r2SCAN+D3(BJ)-ATM run on lutetium monotelluride (P-6m2) finished: E_f = -1.30 eV per atom
DFT-LDA run on MnFe2Ni5 (Cmmm) (remark: doubtful: it includes the strain energy of another functional's geometry) finished: E_f = 0.02 eV per atom
DFT (r2SCAN) run on AgH2OCl (Pmma) finished: E_f = -0.82 eV per atom
SevenNet-l3i5 (machine-learned potential) run on Ag2Al2GeO6 (C2/m) finished: E_f = -1.80 eV per atom